Calculated properties

non-crystalline InGaZnO4, Ga atom (bonded to 4 O; 3.38 Å from the defect) at interstitial H (charge +1; as a hydroxyl; nearest metals Ga at 2.3 Å, Zn at 2.4 Å, Zn at 2.6 Å, In at 2.8 Å and In at 2.8 Å)
functional: HSE06 on r²SCAN geometries
remark: such values missed their lab check; a learned potential made the glass; includes a lasting rearrangement of the glass; the sign means little, as η is near 1
C_Q(⁷¹Ga): -17.8 MHz